DFT results

When Mg2Na3Te6U [C2/m] (at 300 K) is calculated with r²SCAN+rVV10, the median mean free path Λ of thermal energy carriers is 14 nm, the thermal-conductivity-weighted median phonon group velocity is 1.5 km/s and the median lifetime of heat-carrying phonons is 9.5 ps.

When Cu2MgSiSeS3 [Cm] (at 600 K) is calculated with r2SCAN, the median mean free path Λ of thermal energy carriers is 62 nm, the thermal-conductivity-weighted median phonon group velocity is 2.6 km/s and the median lifetime of heat-carrying phonons is 18 ps.

We ran r²SCAN+rVV10 on Ca4NSbTe [Cmcm] (at 600 K) and found that its median mean free path Λ of thermal energy carriers is 20 nm, its thermal-conductivity-weighted median phonon group velocity is 2.5 km/s and its median lifetime of heat-carrying phonons is 6.5 ps.

We ran r2SCAN on Cr2In2MnS6 [C2/m] (at 300 K) and found that its median mean free path Λ of thermal energy carriers is 23 nm, its thermal-conductivity-weighted median phonon group velocity is 2.5 km/s and its median lifetime of heat-carrying phonons is 7.7 ps.

When CaMg14NiO16 [Pmmm] (at 600 K) is calculated with r²SCAN+U, the median mean free path Λ of thermal energy carriers is 79 nm, the thermal-conductivity-weighted median phonon group velocity is 5.8 km/s and the median lifetime of heat-carrying phonons is 14 ps.

We ran r2SCAN on O6P2Sr [P2_1/c] (at 300 K) and found that its median mean free path Λ of thermal energy carriers is 6.3 nm, its thermal-conductivity-weighted median phonon group velocity is 2.2 km/s and its median lifetime of heat-carrying phonons is 3.0 ps.

We ran r2SCAN on N4P2Sn [Cmm2] (at 300 K) and found that its median mean free path Λ of thermal energy carriers is 270 nm, its thermal-conductivity-weighted median phonon group velocity is 3.6 km/s and its median lifetime of heat-carrying phonons is 62 ps.

We ran r2SCAN on In2Li2S6Si [Cc] (at 600 K) and found that its median mean free path Λ of thermal energy carriers is 28 nm, its thermal-conductivity-weighted median phonon group velocity is 2.2 km/s and its median lifetime of heat-carrying phonons is 11 ps.

We ran r2SCAN on A15 Mo3Pt (at 300 K) and found that its median mean free path Λ of thermal energy carriers is 26 nm, its thermal-conductivity-weighted median phonon group velocity is 2.3 km/s and its median lifetime of heat-carrying phonons is 11 ps.

We ran r²SCAN+rVV10 on MnPSe4 [C2/m] (at 600 K) and found that its median mean free path Λ of thermal energy carriers is 18 nm, its thermal-conductivity-weighted median phonon group velocity is 2.5 km/s and its median lifetime of heat-carrying phonons is 6.5 ps.

We ran r²SCAN+rVV10 on Ca4SnTe5 [I4/mmm] (at 300 K) and found that its median mean free path Λ of thermal energy carriers is 17 nm, its thermal-conductivity-weighted median phonon group velocity is 1.8 km/s and its median lifetime of heat-carrying phonons is 8.4 ps.

We ran r2SCAN on AlIrTiZn [F-43m] (at 600 K) and found that its median mean free path Λ of thermal energy carriers is 8.6 nm, its thermal-conductivity-weighted median phonon group velocity is 2.6 km/s and its median lifetime of heat-carrying phonons is 3.4 ps.

When Ag2F8Zn [P2_1/c] (at 300 K) is calculated with r2SCAN, the median mean free path Λ of thermal energy carriers is 12 nm, the thermal-conductivity-weighted median phonon group velocity is 1.8 km/s and the median lifetime of heat-carrying phonons is 6.5 ps.

We ran r2SCAN on leningradite (Cl2Cu3O8PbV2) (at 300 K) and found that its median mean free path Λ of thermal energy carriers is 4.5 nm, its thermal-conductivity-weighted median phonon group velocity is 1.7 km/s and its median lifetime of heat-carrying phonons is 2.9 ps.

We ran r2SCAN on Ca2MgO3 [P-3m1] (at 600 K) and found that its median mean free path Λ of thermal energy carriers is 5.8 nm, its thermal-conductivity-weighted median phonon group velocity is 4.5 km/s and its median lifetime of heat-carrying phonons is 1.2 ps.

When ClGdO4W [C2/m] (at 300 K) is calculated with r2SCAN, the median mean free path Λ of thermal energy carriers is 14 nm, the thermal-conductivity-weighted median phonon group velocity is 2.3 km/s and the median lifetime of heat-carrying phonons is 5.7 ps.